Simulation summary

| crystal | symmetry | case | theory | remark | result | measured |
|---|---|---|---|---|---|---|
| SnNb2O6 | P-3m1, #164 | at p = 2 GPa | GLLB-SC | - | direction-averaged hole mass mh (harmonic mean) 1.652 m_0 | - |
| Zn4SSe2Te | Amm2 | - | DFT-LDA | - | direction-averaged hole mass mh (harmonic mean) 0.208 m_0; G_VRH 30.19 GPa; Young's modulus (Voigt–Reuss–Hill average) 79.00 GPa; ν_VRH 0.308; longitudinal wave velocity of the polycrystalline aggregate 4.489 km/s | - |
| GaIn2Sb3Se9 | - | isolated sheet | DFT-LDA | - | direction-averaged hole mass mh (harmonic mean) 0.385 m_0 | - |
| CdMgTe2 | R3m, #160 | - | GGA-PBE | - | direction-averaged hole mass mh (harmonic mean) 0.274 m_0 | - |
| ZrAl2SrO6 | Imm2, #44 | - | GGA-PBEsol | doubtful | direction-averaged hole mass mh (harmonic mean) 1.239 m_0 | - |
| InTeI | P2_1/c, #14 | - | GLLB-SC | - | direction-averaged hole mass mh (harmonic mean) 0.567 m_0 | - |
| Sb4Se3Te3 | Pmn2_1, #31 | +1% (010) biaxial strain | PBE+D3 | - | direction-averaged hole mass mh (harmonic mean) 0.712 m_0 | - |
| Y2SiGeO7 | Cm | - | GGA-PBEsol | - | direction-averaged hole mass mh (harmonic mean) 2.857 m_0 | - |
| ScTaO4 | P-4m2 | - | rev-vdW-DF2 | - | direction-averaged hole mass mh (harmonic mean) 1.232 m_0 | - |
| Cs2BaSi4 | Ima2 | - | GGA-PBE | doubtful | direction-averaged hole mass mh (harmonic mean) 1.339 m_0 | - |
| HfGe2TiO8 | C2/m, #12 | - | r2SCAN meta-GGA | - | direction-averaged hole mass mh (harmonic mean) 1.698 m_0 | - |
| brookite (titanium(IV) oxide) | - | -1.6% (010) biaxial strain | GFN1-xTB (tight binding) | - | direction-averaged hole mass mh (harmonic mean) 4.730 m_0; energy relative to the unstrained structure 3.975 meV atom⁻¹; average in-plane normal stress (+ tensile, − compressive) -4.227 GPa | unstrained TiO2 (anatase, I41/amd): hole mass 0.8 m_e (298 K) |
| Y2InAl2N5 | R3m | - | GGA-PBEsol | - | direction-averaged hole mass mh (harmonic mean) 0.626 m_0 | - |
| Na2FeO3 | Cmc21 | +1% biaxial strain in the (001) plane | LDA+U | doubtful | direction-averaged hole mass mh (harmonic mean) 2.199 m_0 | - |
| Ti2Pt2S7Se | Cm | - | GGA-PBE | - | direction-averaged hole mass mh (harmonic mean) 1.431 m_0 | - |
| La2S2Te | I4/mmm, #139 | at p = 4 GPa | PBE+D3 | - | direction-averaged hole mass mh (harmonic mean) 0.330 m_0 | - |